formula & method & remark & thermochemical threshold energy at 0 K [eV] \\
\hline
gas-phase ion-pair process e⁻ + Ru(PF3)4 → Ru(PF3)3⁺ + PF3⁻ + e⁻ & PBE0-D3(BJ)//ωB97X-D3(BJ) & not checked against measurements & 9.43 \\